When H<sub>2</sub>O on the methylcyclopentadienyl-modified Ir(211) slab (initial MeCp surface density 1.6 per nm²) (lateral cell area: 1.82 nm²) is calculated with r2SCAN+rVV10//rev-vdW-DF2 (remark: the same calculation in rev-vdW-DF2 missed its lab check on clean surfaces), the adsorption energy (negative if bound) is -0.79 eV.
We ran optB88-vdW//rev-vdW-DF2 on N<sub>2</sub> adsorbed on Ru(0001) precovered with 0.6 cymene per nm² (1.59 nm² cell, cymene: p-cymene) (remark: the same calculation in rev-vdW-DF2 missed its lab check on clean surfaces) and found that its adsorption energy (negative if bound) is -0.76 eV.
We ran r2SCAN+rVV10//rev-vdW-DF2 on the Rh(C<sub>2</sub>H<sub>4</sub>)<sub>2</sub>(acetylacetonato) complex on Rh(111) pre-dosed with 7.6 O per nm² (1.57 nm² cell, acac: acetylacetonate) (remark: the same calculation in rev-vdW-DF2 missed its lab check on clean surfaces; the layer has a lower arrangement that the search missed; the slab's lower magnetic state isn't used) and found that its adsorption energy (negative if bound) is -1.89 eV.
We ran r2SCAN+rVV10//rev-vdW-DF2 on Si2H6 adsorbed on Si-terminated PtSi(011) (axes b < a < c) precovered with 3.8 CH3 per nm² (1.58 nm² cell) (remark: the same calculation in rev-vdW-DF2 missed its lab check on clean surfaces) and found that its adsorption energy (negative if bound) is -0.45 eV and its change in adsorption energy from the clean surface (positive if weaker) is -0.09 eV.
We ran ωB97M-V//r2SCAN+rVV10 on XeF<sub>2</sub> on clean GaN(10-10) (molecularly adsorbed at 1.01 per nm²) (remark: not checked against measurements; at best metastable, as a reacted form is lower in r2SCAN+rVV10) and found that its adsorption energy (negative if bound) is -0.90 eV.